Compound, Space group, Functional, Volume [Å³/atom]
WZn7, Fm-3m, GGA-PBEsol, 14.1